Simulation summary

HSE06+D3 gives TeAsBr (No. 156) (fixed TeAsI cell) a computed smallest direct gap of 1.756 eV and a directionally averaged hole effective mass (harmonic mean) of 0.910 m₀.

HISS predicts that Pt<sub>9</sub>MnTa<sub>2</sub> (No. 123) (fixed Zr<sub>2</sub>MnPt<sub>9</sub> cell) has a computed bandgap of 0.0 eV.

r2SCAN meta-GGA gives Hg<sub>3</sub>CdSTe<sub>3</sub> (No. 38) (-1% biaxial strain parallel to (001)) a mean atomic volume of 33 Å³/atom.

r2SCAN meta-GGA predicts that PdCoIr<sub>2</sub>Si<sub>2</sub> (No. 156) has an electronic DOS in a window of about ±0.4 eV centered on the Fermi energy of 0.492 states/eV per atom, a spin polarisation of the electronic states near the Fermi level of -23.10 % and a largest on-site spin moment of 1.637 Bohr magnetons.

MACE-MPA-0 (machine-learned potential) predicts that GaNa<sub>2</sub>I<sub>3</sub> (No. 15) has a mean atomic volume of 36 Å³/atom.

r2SCAN meta-GGA gives RhTi<sub>2</sub> (No. 139) (under an applied pressure of 5 GPa) a lattice parameter a of 3.024 angstrom, a c-axis length of 9.703 angstrom, a crystal density of 7.434 g/cc, an avg. NN distance r<sub>NN</sub> of 2.654 angstrom, a minimum first-shell distance around Ti of 2.654 angstrom and a longest Ti–X distance (X = first-shell neighbor) of 3.279 angstrom. Experiment gives RhTi2 (MoSi2 type, I4/mmm) at ambient pressure a = 3.078, c = 9.882 Å. Experiment gives RhTi2 (phase not stated) at ambient pressure a density of 6.76 g/cm³.

DFT-LDA predicts that Al<sub>9</sub>NiRu<sub>2</sub>Ta<sub>4</sub> (No. 99) (-4.5% biaxial strain parallel to (001)) has an electronic DOS in a window of about ±0.4 eV centered on the Fermi energy of 0.600 states/eV per atom.

BEEF-vdW predicts that Ni<sub>3</sub>GeSe<sub>2</sub> (No. 194) (fixed Ni<sub>3</sub>GeTe<sub>2</sub> cell) has an electronic DOS in a window of about ±0.4 eV centered on the Fermi energy of 0.816 states/eV per atom.